Relaxed structures from a DFT study of the gas-phase ligand exchange BBr3 + Al(C2H5)3 → BBr2CH2CH3 + Al(C2H5)2Br

They can include metastable forms and fragments. Learned potentials proposed many of the starting structures.

The products' complex (1 Al, 1 B, 3 Br, 6 C and 15 H atoms, singlet), relaxed in ωB97X-D3(BJ):
26
pbc="F F F"
Br -1.535 0.218 2.972
B -0.991 -0.608 1.286
Br 1.107 -0.292 1.043
Br -1.785 0.537 -0.316
Al 0.533 1.143 -0.86
C -1.324 -2.13 1.044
H -0.984 -2.421 0.036
H -2.425 -2.223 1.037
C -0.73 -3.071 2.097
H -1 -4.119 1.893
H -1.093 -2.816 3.104
H 0.37 -3.009 2.114
C 1.042 0.225 -2.499
H 2.136 0.333 -2.62
H 0.605 0.781 -3.349
C 0.646 -1.256 -2.577
H 0.962 -1.726 -3.522
H -0.446 -1.385 -2.497
H 1.097 -1.837 -1.756
C 0.822 2.997 -0.35
H 1.907 3.203 -0.414
H 0.363 3.638 -1.127
C 0.289 3.382 1.038
H 0.475 4.443 1.277
H -0.797 3.214 1.116
H 0.757 2.779 1.833

The reactants' complex (1 Al, 1 B, 3 Br, 6 C and 15 H atoms, singlet), relaxed in ωB97X-D3(BJ):
26
pbc="F F F"
Br 1.969 0.019 3.263
B 1.728 -1.287 1.756
Br 0.868 -2.982 2.398
Br 3.469 -1.652 0.829
Al -0.592 0.677 -0.397
C 0.319 1.898 -1.594
H -0.135 1.76 -2.594
H 0.044 2.929 -1.304
C 1.847 1.753 -1.674
H 2.283 2.431 -2.425
H 2.154 0.73 -1.945
H 2.331 1.985 -0.712
C -2.453 0.455 0.091
H -3.005 0.245 -0.845
H -2.838 1.435 0.427
C -2.752 -0.627 1.141
H -2.295 -0.388 2.116
H -3.833 -0.743 1.314
H -2.364 -1.615 0.844
C 0.707 -0.555 0.685
H -0.16 -0.38 1.356
H 1.289 0.367 0.479
C 0.406 -1.424 -0.554
H -0.057 -2.362 -0.222
H -0.281 -1.035 -1.358
H 1.35 -1.635 -1.072
